DFT results

r2SCAN meta-GGA predicts that Ti4CN3 (space group P2/m) has a mean distance from the Ti site to its 6 nearest neighbours of 2.132 Å. r2SCAN meta-GGA gives Mg$_{2}$TiO$_{4}$ (space group C2/m, no. 12) a mean distance from the Ti site to its 6 nearest neighbours of 1.994 Å.